DFT results

When the Ag_{Sr} defect in Sr2CuO3 [Immm, #71] (sublattice concentration 1/10) is calculated with r2SCAN+SOC (remark: doubtful: it includes the strain energy of another functional's geometry), the substitution energy E_sub is 5.7 eV.
When the neutral O_{i} defect in Co5Se8 [I-4m2, #119] (26-atom supercell) is calculated with r2SCAN, the displacement d_max of the most displaced host atom is 0.356 Å.
We ran r2SCAN on the neutral As_{C} defect (next to 6 Zr) in ZrNbCAs [P-3m1, #164] (supercell size: 32 atoms, reference: pure elements) and found that its defect formation enthalpy ΔHf is 1.7 eV.
When a (010) slab of Fe3CoNi6 [P2_1/m, #11] (6.0 Å slab) is calculated with r2SCAN, the near-Fermi-level density of states (DOS, window half-width ≈ 0.2 eV) is 0.732 states/eV per atom, the spin polarization around the Fermi energy is -59.96 % and the maximum atom-resolved spin moment is 3.214 Bohr magnetons.